Q: What does DFT (HSE06) give for MnB2O4 (C2/c) (start: HSE06)?
A: The bandgap of the HSE06 calculation used as input to G0W0 is 5.86 eV.

Q: What does DFT (HSE06) give for rhombohedral zinc chromium fluoride (ZnCrF6) (#148) (start: HSE06)?
A: The bandgap of the HSE06 calculation used as input to G0W0 is 3.11 eV.

Task: estimate the DFT (HSE06) result for tetragonal strontium chromium oxide (SrCrO2) (#123) (start: HSE06).
Answer: bandgap of the HSE06 calculation used as input to G0W0 1.91 eV

Task: estimate the DFT (HSE06) result for MnO (F-43m) (start: HSE06).
Answer: bandgap of the HSE06 calculation used as input to G0W0 1.91 eV

Task: estimate the DFT (HSE06) result for tetragonal SrCrHO2 (#123).
Answer: bandgap of the HSE06 calculation used as input to G0W0 2.71 eV

Task: estimate the DFT (HSE06) result for orthorhombic cadmium vanadium fluoride (CdVF4) (#65) (start: HSE06).
Answer: bandgap of the HSE06 calculation used as input to G0W0 1.47 eV

Task: estimate the DFT (HSE06) result for monoclinic silver manganese fluoride (Ag3Mn2F7) (#8) (start: HSE06).
Answer: bandgap of the HSE06 calculation used as input to G0W0 2.20 eV

Q: What does DFT (HSE06) give for rhombohedral La2NiMnO6 (#148) (start: HSE06)?
A: The bandgap of the HSE06 calculation used as input to G0W0 is 2.72 eV.

Task: estimate the DFT (HSE06) result for rhombohedral CrBO3 (#167).
Answer: bandgap of the HSE06 calculation used as input to G0W0 4.26 eV

Q: What does DFT (HSE06) give for rhombohedral FeF3 (R-3c) (start: HSE06)?
A: The bandgap of the HSE06 calculation used as input to G0W0 is 5.44 eV.

Task: estimate the DFT (HSE06) result for triclinic lithium vanadium oxide (LiV3O6) (#1).
Answer: bandgap of the HSE06 calculation used as input to G0W0 1.88 eV